Q: What does DFT (LDA) give for VC (vanadium carbide) [P6_3/mmc] (started as NiAs type)?
A: The ΔE_f is -0.27 eV/atom.
Experimentally, VC (NaCl type, Fm-3m) has a formation enthalpy of -100.9 kJ/mol.

Task: estimate the DFT (PBEsol) result for the Cu-In-Au-Sn compound Cu4InAu3Sn4 [P4mm] (remark: doubtful: it includes the strain energy of another functional's geometry).
Answer: ΔE_f -0.06 eV/atom